DFT results

Q: What does DFT-r2SCAN give for CaTaN<sub>2</sub> (R-3m, rhombohedral)?
A: The majority-minus-minority spin polarisation of the current is 0.00 %, the smallest principal value of the plasma frequency tensor is 3.95 eV, the maximum plasma frequency over all directions is 6.01 eV, the resistivity–MFP product is 11.5 10⁻¹⁶ Ω m², the ρ × λ (best axis) is 9.4 10⁻¹⁶ Ω m² and the ρλ along the worst axis is 21.1 10⁻¹⁶ Ω m².

Task: estimate the r²SCAN+rVV10 result for TlAgBi<sub>2</sub>SnSe<sub>2</sub>S<sub>3</sub> (R3m, rhombohedral).
Answer: G 20 GPa and E-modulus 52 GPa

Task: estimate the DFT-r2SCAN result for a Cd<sub>2</sub>ZnO<sub>3</sub>(100) slab (Imm2, orthorhombic).
Answer: ionization potential 5.8 eV

Q: What does DFT-HSE06 give for Lu<sub>3</sub>Cu<sub>6</sub>ScIn<sub>2</sub>O<sub>12</sub> (C2/m, monoclinic) (temperature: 300, grain: 50)?
A: The orientation-averaged phonon thermal conductivity at 300 K excluding phonon-isotope scattering (BTE with the HSE06 hybrid functional) is 14.35 W m⁻¹ K⁻¹, the four-phonon scattering fraction for heat-carrying phonons at 300 K (BTE, HSE06) is 9.1 %, the Λ<sub>50</sub> at 300 K (phonon BTE, HSE06) is 181.2 nm and the κ<sub>L</sub>/κ<sub>L</sub>,bulk for a grain size of 50 nm (HSE06, 300 K) is 31 %.

Task: estimate the DFT-r2SCAN result for Ag<sub>3</sub>Zn<sub>2</sub>Ga (P-3m1, trigonal).
Answer: G 20 GPa and E-modulus 57 GPa

Q: What does r²SCAN+rVV10 give for the (010) surface of Sr3As4 (Fdd2)?
A: The surface energy σ is 0.7 J/m^2.

Q: What does r²SCAN+rVV10 give for Pt<sub>3</sub>S<sub>4</sub> (Fmmm, orthorhombic)?
A: The G is 17 GPa and the E-modulus is 45 GPa.

Q: What does HSE06+D3 give for CdGeS2 (R-3m)?
A: The calculated band-gap energy is 1.0 eV.

Q: What does Boltzmann equation in PET-MAD, on a structure that the potential relaxed and DFT didn't give for Cs<sub>7</sub>KPb<sub>7</sub>SnO<sub>12</sub> (R3, rhombohedral) (temperature: 300)?
A: The average κ<sub>L</sub> at 300 K (MLIP, BTE) is 0.72 W m⁻¹ K⁻¹, the lattice thermal conductivity along the most conductive direction at 300 K from the Boltzmann transport equation with a machine-learned potential is 0.73 W m⁻¹ K⁻¹, the min. principal κ<sub>L</sub> (300 K, BTE, MLIP) is 0.69 W m⁻¹ K⁻¹, the highest-to-lowest directional ratio of lattice thermal conductivity κ<sub>l</sub> at 300 K obtained by solving the BTE with a machine learning potential (MLP) is 1.06, the direction-averaged LTC in the isotopically pure limit at 300 K (MLP-based phonon BTE) is 0.72 W m⁻¹ K⁻¹ and the average phonon linewidth-to-frequency ratio at 300 K from the Boltzmann transport equation with a machine-learned interatomic potential is 7.16 %.

Task: estimate the Boltzmann equation in PET-MAD, on a structure that the potential relaxed and DFT didn't result for LuGaO<sub>3</sub> (P6<sub>3</sub>cm, hexagonal) (temperature: 300).
Answer: average κ<sub>L</sub> at 300 K (MLIP, BTE) 13.58 W m⁻¹ K⁻¹, direction-averaged LTC in the isotopically pure limit at 300 K (MLP-based phonon BTE) 13.81 W m⁻¹ K⁻¹, average phonon linewidth-to-frequency ratio at 300 K from the Boltzmann transport equation with a machine-learned interatomic potential 1.94 %, off-diagonal fraction κ<sub>OD</sub>/κ<sub>L</sub> at 300 K (phonon Boltzmann transport, MLFF) 3.61 %, four-phonon scattering rate normalized to the total rate for heat-carrying phonons at 300 K (BTE with MLP force constants) 4.0 % and MFP below which phonons contribute 50% of κ<sub>lat</sub> at 300 K (ML potential, BTE) 107.6 nm

Q: What does DFT-r2SCAN give for MgIn<sub>2</sub>SiP<sub>4</sub> (I-42m, tetragonal)?
A: The theoretical density is 3.63 g cm⁻³, the signed distance to the hull of all other phases (positive above) is 7 meV atom⁻¹ and the E<sub>coh</sub> is 3.54 eV per atom.

Q: What does DFT-r2SCAN give for NaTeO<sub>3</sub> (R3, rhombohedral)?
A: The mean atomic volume is 13 Å3/atom.